Calculated properties

Q: What does r2SCAN+SOC give for ordered ScP0.5As0.5 in P4/mmm, no. 123?
A: The N(E) within ~0.4 eV of E_F is 0.107 states/eV per atom.

Q: What does PBEsol give for the (001) surface of BaMoO4 in P21/m (14.9 Å film)?
A: The E_surf is 0.28 J/m².

Q: What does r2SCAN+D3(BJ) give for an atomically thin sheet of CuF3 in C2/m, no. 12 (2-layer stack)?
A: The magnetic moment per atom is 0.50 μB per atom.

Q: What does PBEsol give for YZrCu2Ga2 in P-6m2?
A: The minimum optical phonon frequency ω_min at the Γ point (imaginary modes negative) is 77.40 cm⁻¹.

Task: estimate the PBEsol result for lanthanum substituting for neodymium (LaNd) in B1 NdP (sublattice concentration 1/16) (remark: doubtful).
Answer: net spin magnetic moment per cell 44.78 μ_B and highest spin moment of any atom 3.001 μ_B

Task: estimate the r2SCANh result for Sn3GeO6 in R3.
Answer: median optical transition energy 7.740 eV

Q: What does v2-sregTM give for TaNb2Mo2Si10 in Fmmm?
A: The N(E) within ~0.4 eV of E_F is 0.284 states/eV per atom.

Task: estimate the HSE06 result for the neutral chlorine vacancy (VCl) (site 1 of 2) in PbAgNa2Cl6 in R3, no. 146 (periodic cell with 30 atoms).
Answer: N(E) within ~0.4 eV of E_F 0.174 states/eV per atom

Q: What does PBEsol give for a (1 0 0)-oriented surface of SnAgPd4 in C2/m, no. 12 (16.8 Å thick layer)?
A: The E_surf is 1.66 J/m².

Q: What does r2SCAN+SOC give for a (1 1 0)-oriented surface of ZnTa8 in I4/mmm, no. 139 (13.6 Å thick layer)?
A: The N(E) within ~0.2 eV of E_F is 0.966 states/eV per atom.

Task: estimate the r2SCAN result for Sb substituting for Si in akimotoite (MgSiO3) in R-3 (1 in 8) (remark: doubtful).
Answer: substitutional energy 7.05 eV

Q: What does mTASK give for a (0 0 1)-oriented surface of PdPt2Fe3 in P2/m, no. 10 (6.5 Å thick layer)?
A: The N(E) within ~0.2 eV of E_F is 0.627 states/eV per atom, the spin polarization near the Fermi level is -59.66 % and the highest spin moment of any atom is 3.524 μ_B.

Q: What does PBEsol+D3(BJ) give for GaCa4Sb in P4/mmm, no. 123?
A: The N(E) within ~0.4 eV of E_F is 0.476 states/eV per atom.

Task: estimate the HSE06 result for the (10-11) surface of Zr6Mn7 in R-3m (8.4 Å film).
Answer: spin polarization near the Fermi level -23.09 % and highest spin moment of any atom 3.752 μ_B

Q: What does MACE-MPA-0 (machine-learned potential) give for CuPSe in Pnma?
A: The volume is 19.7 A^3/atom.

Q: What does PBEsol give for hafnium substituting for titanium (HfTi) in Al2NiRu2Ti in P4mm, no. 99 (sublattice concentration 1/4)?
A: The substitutional energy is 0.34 eV.

Task: estimate the vdW-DF2 result for the neutral palladium vacancy (VPd) in PdRhYCa in F-43m, no. 216 (relative to the pure elements, supercell of 32 atoms) (remark: doubtful: it includes the strain energy of another functional's geometry).
Answer: E_form 1.37 eV

Task: estimate the vdW-DF result for an atomically thin sheet of In2Sb4Te9 in Cm, no. 8 (2-layer stack) (remark: doubtful).
Answer: EA 4.67 eV

Q: What does PBEsol give for a neutral Te vacancy in a sheet of WMoSe2Te2 (36-atom cell, from the pure elements)?
A: The E_form is 2.36 eV.

Task: estimate the r2SCAN+rVV10 result for the neutral indium vacancy (VIn) (site 1 of 2) in GaIn4B2As7 in Imm2, no. 44 (relative to the pure elements, supercell of 28 atoms).
Answer: E_form 2.72 eV

Task: estimate the LDA result for the neutral hafnium vacancy (VHf) in SnZr2HfSe8 in P-3m1, no. 164 (relative to the pure elements, supercell of 48 atoms) (remark: doubtful: it includes the strain energy of another functional's geometry).
Answer: E_form 6.41 eV

Q: What does r2SCAN+D3(BJ)-ATM give for magnesium substituting for aluminum (MgAl) (site 3 of 3) in ordered In0.25Al0.75P in Cm, no. 8 (sublattice concentration 1/18)?
A: The calculated largest E_g near the Fermi energy is 2.050 eV and the calculated occupied-unoccupied gap is 0.000 eV.

Task: estimate the TM result for Pt3Sc4Ge in Pmm2, no. 25 (remark: doubtful: the cell isn't fully relaxed).
Answer: N(E) within ~0.4 eV of E_F 0.664 states/eV per atom

Q: What does PBEsol give for a (0 1 0)-oriented surface of Cu2BaTe2 in Pnma, no. 62 (8.8 Å thick layer)?
A: The E_surf is 0.49 J/m².

Q: What does HSE06 give for a (1 1 1)-oriented surface of K2PtCl6-type HfRb2Cl6 (11.7 Å thick layer)?
A: The calculated minimum direct band gap is 5.653 eV.

Task: estimate the HSE06 result for a (1 0 0)-oriented surface of Al3PdSr in I4mm, no. 107 (6.5 Å thick layer) (remark: doubtful: it includes the strain energy of another functional's geometry).
Answer: E_surf 1.02 J/m²

Q: What does OFR2 give for NbMg2Ca3O6 in C2, no. 5?
A: The N(E) within ~0.4 eV of E_F is 0.428 states/eV per atom.

Q: What does r2SCAN give for a (1 1 1)-oriented surface of PdFr2Br6 in Fm-3m, no. 225 (6.2 Å thick layer)?
A: The calculated bandgap energy is 1.30 eV.

Task: estimate the LDA+U result for neutral hydrogen at an interstitial site (H(i)) in VKS2O8 in C2/m, no. 12 (periodic cell with 36 atoms).
Answer: net spin magnetic moment per cell 7 μ_B and highest spin moment of any atom 2.178 μ_B

Task: estimate the r2SCAN+D3(BJ) result for H4Hg2N2BrCl in Pmm2, no. 25.
Answer: Debye temperature (elastic) 171.9 K

Task: estimate the PBEsol result for the neutral palladium vacancy (VPd) in InPd2Zr3 in P4/mmm, no. 123 (periodic cell with 24 atoms).
Answer: N(E) within ~0.4 eV of E_F 0.956 states/eV per atom

Task: estimate the PBEsol result for Al7GaSb7As in Pmm2, no. 25.
Answer: volume 28.4 A^3/atom